Triethylaluminium adsorbed on a full inhibitor layer of (dimethylamino)trimethylsilane (bound by SiMe3(NMe2) + H* → SiC3H9* + C2H7N; 2.8 per nm²) on amorphous SiO2 with 4.1 OH per nm² (1.45 nm² cell) was studied in ωB97M-V//r²SCAN+rVV10 (remark: not checked against measurements; one patch of a glass that a learned potential made; the slab has a lower form), where its molecular adsorption energy (negative if bound) equals -0.79 eV.

Bis(tert-butylimido)bis(dimethylamido)molybdenum adsorbed on a full inhibitor layer of aniline (bound by aniline → C6H6N* + ½ H2; 2.0 per nm²) on bare W(110) (1.48 nm² cell) was studied in rev-vdW-DF2//r²SCAN+rVV10 (remark: not checked against measurements), where its molecular adsorption energy (negative if bound) equals -0.96 eV.

HfCl4 adsorbed on a full inhibitor layer of hexafluoroacetylacetone (enol) (bound by Hhfac + NH2* → C5HO2F6* + NH3; 1.7 per nm²) on NH2/NH-terminated amorphous Si3N4 (4.3 NH2/nm², 4.3 NH/nm²) (1.16 nm² of surface per supercell) was studied in rev-vdW-DF2//r²SCAN+rVV10 (remark: not checked against measurements; one patch of a glass that a learned potential made; the slab has a lower form), where its molecular adsorption energy (negative if bound) equals -0.54 eV.

Within rev-vdW-DF2//r²SCAN+rVV10, MoO2Cl2 adsorbed on a full inhibitor layer of CF3C2H4SH (bound by CF3C2H4SH + OH* → C3H4SF3* + H2O; 2.7 per nm²) on amorphous Al2O3 film surface with an areal OH density of 7.2/nm² (1.11 nm² of surface per supercell) (remark: not checked against measurements; one patch of a glass that a learned potential made; the slab has a lower form) is found to have a molecular adsorption energy (negative if bound) of -1.19 eV.

Within optB88-vdW//r²SCAN+rVV10, tetrakis(ethylmethylamido)hafnium adsorbed on a full inhibitor layer of acetic acid (bound by AcOH → C2H3O2* + ½ H2; 7.6 per nm²) on clean Ru(0001) (1.57 nm² of surface per supercell) (remark: not checked against measurements; the inhibitors move aside, over an unknown barrier) is found to have a molecular adsorption energy (negative if bound) of -0.92 eV.